First-principles data

Calculations on the Si 2p core level of HfPtSi [Pnma] (reference: silicon, in space group 227) with r²SCAN yield a binding energy from the Fermi level of 99.29 eV, a binding energy shift of 0.50 eV, an initial state part of the shift of 0.55 eV and a screening part of the shift of -0.05 eV.
With r²SCAN, we obtain for Sc₄O₄Se₃ [Amm2] a calculated non-polar reference's band gap of 0.63 eV.
With r2SCAN+rVV10, we obtain for K₆CoS₄ [P6₃mc] a vibrational free energy (50 K) of 27 meV/atom, a vibrational free energy (100 K) of 22 meV/atom, a vibrational free energy (200 K) of 1 meV/atom, a vibrational free energy (298 K) of -31 meV/atom, a vibrational free energy (600 K) of -175 meV/atom and a vibrational free energy (1000 K) of -424 meV/atom.
With r²SCAN, we obtain for Rh2O3(II)-type aluminium oxide an isochoric specific heat at 298 K of 0.778 J/(g K).
With r2SCAN+U, we obtain for the Ti 2p3/2 core level of MgTi2O4 [I41/a] a binding energy from the valence band top of 456.84 eV.
Calculations on α-strontium diphosphate with HSE06 yield an electronic permittivity of 2.51, a refractive index of 1.58, a birefringence of 0.015, a reflectance below the gap of 0.051 and an electronic polarisability of 12.7 Å³ per formula unit.
With r²SCAN, we obtain for dysprosium sesquisulfide [Pnma] a highest phonon frequency of 350 cm-1, a mean phonon frequency of 187 cm-1, a Debye temperature of the mean phonon frequency of 358 K, a widest phonon gap of 11 cm-1, a zero point energy of 34.7 meV/atom and an isochoric specific heat at 298 K of 0.274 J/(g K). In the lab, it shows a Debye temperature of 370 K (α).
With r²SCAN, we obtain for Zr₆N [P3̄1m] a superconducting temperature at other mu star (0.10) of 4.0 K and a superconducting temperature at other mu star (0.16) of 1.7 K.
With r²SCAN, we obtain for Ca₂H₃Br [P3̄m1] a strongest infrared line of 517 cm-1, a strongest infrared line's intensity of 7109 km/mol, a total infrared intensity of 11089 km/mol and a highest polar longitudinal frequency of 1149 cm-1.
Calculations on Cu₂CdSiTe₂S₂ [Fmm2] with r2SCAN + spin-orbit coupling (remark: The undoped crystal's own electrons and holes change the coefficient by 10 μV/K or more up to 10¹⁸ per cm³ at 600 K and up to 10¹⁹ at 900 K, and the second set's often at heavier doping and lower temperature too. Those values, of which some even have their sign reversed, hang on the gap, and on giving electrons and holes the same relaxation time. r2SCAN usually makes a gap too narrow. HSE06 gives these bands a gap of 1.14 eV) yield a undoped conductivity over relaxation time (600 K) of 0.013 ×10¹⁸ per Ω m s and a undoped conductivity over relaxation time (900 K) of 0.21 ×10¹⁸ per Ω m s.
With r2SCAN+rVV10, we obtain for MgCdZn2Te4 [I-42m] (at 300 K) a median free path (heat carriers) of 170 nm, a median speed (heat carriers) of 1.8 km/s and a median lifetime (heat carriers) of 91 ps.
With HSE06, we obtain for CoGa₂F₉ [C2/m] an electronic permittivity of 2.20, a refractive index of 1.48, a birefringence of 0.040, a reflectance below the gap of 0.038 and an electronic polarisability of 11.0 Å³ per formula unit.
With r²SCAN, we obtain for Ag2MnCr2S6 [C2/m] (at 600 K) a lattice thermal conductivity within one 100 nm grain (a) of 3.0 W/(m K), a lattice thermal conductivity within one 100 nm grain (b) of 3.0 W/(m K) and a lattice thermal conductivity within one 100 nm grain (c) of 1.6 W/(m K).
With r²SCAN, we obtain for BiGa₃(BO₃)₄ [R32] (at 300 kelvin) a cubic forces at classical thermal displacements percent of harmonic of 12, a four phonon percent of heat carrying phonons scattering of 7 and a tunnelling percent of conductivity of 8.
With r2SCAN + spin-orbit coupling, we obtain for AsTeS₂ [P1] (remark: The undoped crystal's own electrons and holes change the coefficient by 10 μV/K or more up to 10¹⁸ per cm³ at 900 K, and the second set's often at heavier doping and lower temperature too. Those values hang on the gap, and on giving electrons and holes the same relaxation time. r2SCAN usually makes a gap too narrow. HSE06 gives these bands a gap of 1.45 eV) a undoped Seebeck coefficient (600 K) of -307 μV/K and a undoped Seebeck coefficient (900 K) of -260 μV/K.
With r²SCAN, we obtain for CuGa₂AsSe₂ [Cmc2₁] (remark: signs depend on the cell's orientation) a piezoelectric stress coefficient (e15) of 0.05 C/m², a piezoelectric stress coefficient (e24) of 0.19 C/m², a piezoelectric stress coefficient (e31) of -0.06 C/m², a piezoelectric stress coefficient (e32) of -0.01 C/m² and a piezoelectric stress coefficient (e33) of -0.58 C/m².
With r²SCAN, we obtain for VNi2Zn [P4/mmm] a phonon energy below which half of the resistivity at 77 K lies of 20 meV.
Calculations on DyAgTe₂ [P4̄2₁m] with HSE06 yield a undoped Seebeck coefficient with scattering by density of states (900 K) of 471 μV/K.
Calculations on Zn₃GaRhO₆ [R3m] with r²SCAN yield a rms displacement along one axis at 0 K (Zn) of 0.042 Å, a rms displacement along one axis at 0 K (Ga) of 0.036 Å, a rms displacement along one axis at 0 K (Rh) of 0.029 Å and a rms displacement along one axis at 0 K (O) of 0.052 Å.
Calculations on GeS [Imm2] with r2SCAN+rVV10 yield a nearest neighbours (Ge–S) of 2.42 Å.
Calculations on Cu2InGaSe4 [I-4] with HSE06 + spin-orbit coupling yield a undoped Seebeck coefficient (a, 600 K) of -639 μV/K, a undoped Seebeck coefficient (a, 900 K) of -409 μV/K, a undoped Seebeck coefficient (c, 600 K) of -610 μV/K and a undoped Seebeck coefficient (c, 900 K) of -384 μV/K.
Calculations on Zr2TiNi4Sb4 [I-42m] with r²SCAN yield a highest mode slope of 3.3 cm-1/GPa, a highest mode Gruneisen parameter of 1.53, a least Gruneisen parameter of modes from 50 cm-1 of 0.5 and a bulk modulus of 119 GPa.
Calculations on NiSn₂F₆ [P3̄] with r2SCAN+U+rVV10 yield a mean phonon frequency (Ni) of 221 cm-1, a mean phonon frequency (Sn) of 102 cm-1 and a mean phonon frequency (F) of 252 cm-1.
Calculations on electrons in D022 TaAl3 [I4/mmm] with r2SCAN + spin-orbit coupling (remark: The undoped crystal's own electrons and holes change the coefficient by 10 μV/K or more up to 10²¹ per cm³ at 300 K, up to 10²¹ at 600 K and up to 10²¹ at 900 K, and the second set's often at heavier doping and lower temperature too. Those values hang on the overlap, and on giving electrons and holes the same relaxation time. HSE06 gives these bands no gap) yield a Seebeck coefficient at 600 K (doping 1e+18 per cm³) of -7 μV/K, a Seebeck coefficient at 600 K (doping 1e+19 per cm³) of -7 μV/K, a Seebeck coefficient at 600 K (doping 1e+20 per cm³) of -12 μV/K and a Seebeck coefficient at 600 K (doping 1e+21 per cm³) of -34 μV/K.